DFT results

K2PdCd2Cl8 [C2/m]
functional: HSE06
remark: doubtful: it includes the strain energy of another functional's geometry
enthalpy of formation: -1.4 eV per atom

Rh2In3 [P-3m1]
functional: LAK
remark: doubtful: it includes the strain energy of another functional's geometry
enthalpy of formation: -0.4 eV per atom

LaGe [Cmcm]
functional: PET-MAD-S 1.6 (machine-learned potential)
enthalpy of formation: -0.9 eV per atom

Mo4Co3Pt3 [P3m1]
functional: N12
remark: doubtful: it includes the strain energy of another functional's geometry
enthalpy of formation: 0.1 eV per atom

Cu8Ru [I4/mmm]
functional: HSE06
enthalpy of formation: 0.2 eV per atom

MnPd4Au [P-1]
functional: MACE-MPA-0 (machine-learned potential)
enthalpy of formation: -0.2 eV per atom

HfZrAg [P4/nmm]
functional: LDA
remark: doubtful: it includes the strain energy of another functional's geometry
enthalpy of formation: -0.1 eV per atom

TiFe2Al [P4/mmm]
functional: RPA@PBEsol
remark: doubtful: it includes the strain energy of another functional's geometry
enthalpy of formation: -0.3 eV per atom

BeZn2Se2Te [P3m1]
functional: r2SCAN
enthalpy of formation: -0.7 eV per atom

Cs5AuO2Se [P4/mmm]
functional: PBEsol
enthalpy of formation: -1.1 eV per atom

Sc5InN6 [P4/mmm]
functional: WC
remark: doubtful: it includes the strain energy of another functional's geometry
enthalpy of formation: -1.7 eV per atom

NbCo3Al2 [P4/mmm]
functional: MACE-MPA-0 (machine-learned potential)
enthalpy of formation: -0.4 eV per atom

V4Re5 [I4/mmm]
functional: GAM
remark: doubtful: it includes the strain energy of another functional's geometry
enthalpy of formation: -0.3 eV per atom

Ba2CaNb3O9 [P-3m1]
functional: PBEsol
enthalpy of formation: -3.0 eV per atom

TiZrCN [R3m]
functional: PET-OMAD-S (machine-learned potential)
enthalpy of formation: -1.5 eV per atom

Ni5Ag2Sb [I4/mmm]
functional: PBEsol
enthalpy of formation: 0.0 eV per atom

UAgAl [P63/mmc]
functional: LDA
remark: doubtful: it includes the strain energy of another functional's geometry
enthalpy of formation: 0.1 eV per atom

BaRa2Al3Si3H3 [R3]
functional: PBEsol
enthalpy of formation: -0.4 eV per atom

Pd2Cd [C2/m]
functional: HSE06
enthalpy of formation: -0.5 eV per atom

Ge2CdO2I2 [C2/m]
functional: r2SCAN+rVV10
enthalpy of formation: -1.0 eV per atom

CsRbCaH4 [Cmcm]
functional: AM05
enthalpy of formation: -0.4 eV per atom

TaW4Mo4 [I4/mmm]
functional: PBEsol
enthalpy of formation: -0.1 eV per atom

Mg2RuAl [P63/mmc]
functional: HSE06
remark: doubtful: it includes the strain energy of another functional's geometry
enthalpy of formation: -0.3 eV per atom

Sr8InN4 [R-3m]
functional: PET-OMat-S (machine-learned potential)
enthalpy of formation: -0.5 eV per atom